| compound | symmetry | system | method | minimum B-Mo distance [angstrom] |
|---|---|---|---|---|
| cubic Mo | Im-3m | interstitial B paired with Al substituting for Mo, 108-site supercell, 1.96 Å apart, sharing 4 host neighbours, B beside 5 Mo | r²SCAN | 2.00 |